DFT results

Ni7Au (Fm-3m) / EAM (force field) / bulk modulus 168 GPa
Ge$_2$CO$_6$ (C2, no. 5), (001) biaxial strain, ε = +0.8% / SevenNet-l3i5+D3(BJ) (machine-learned potential) / atomic volume 11 A^3/atom